Q: What does ωB97X-D3(BJ) give for gaseous Pt(CH3O)Cl(CO)2?
A: The permanent dipole moment is 3.74 D.

Task: estimate the r²SCAN result for the 12 O atoms (those within 4 Å of the defect) at an O vacancy holding one H (charge +1; as H on metal; the missing O was bonded to 1 In, 2 Ga and 1 Zn; nearest metals Ga at 1.8 Å, Zn at 1.9 Å, In at 2.6 Å, Ga at 2.9 Å and Ga at 3.3 Å) in amorphous In-Ga-Zn oxide (In:Ga:Zn = 1:3:6) (remark: not checked against measurements; a learned potential made the glass; includes a lasting rearrangement of the glass; without the cell's charged background, about 0.2 eV higher per unit of positive charge).
Answer: mean O 1s binding energy shift in the initial-state approximation, relative to the same atoms without the defect -0.07 eV

Q: What does rev-vdW-DF2//r2SCAN+rVV10 give for the removal of one surface atom as SiCl2(g) on Cl-passivated Si(111) slab, one Cl per top Si atom, with 3.5 Cl per square nanometre adsorbed on it (cell area 1.15 nm²) (remark: not checked against measurements; a rebuilt layer, which a real surface needn't reach; an upper bound)?
A: The minimum removal energy over the sites sampled, any ligands coming from the surface is 1.53 eV.

Task: estimate the LDA result for Y-doped polar orthorhombic Hf0.5Zr0.5O2 (Pca2₁) with Y on 6.25% of cation sites and charge-compensating vacancies on 1.56% of O sites ((111) film, in-plane biaxial strain -1%, a single quasi-random Hf15Zr15Y2O63 configuration, best (lowest) unconstrained path found for reversing P in 32 f.u.) (remark: not checked against measurements; its saddle is one of uniform reversal).
Answer: activation barrier for ferroelectric switching 36.4 meV per formula unit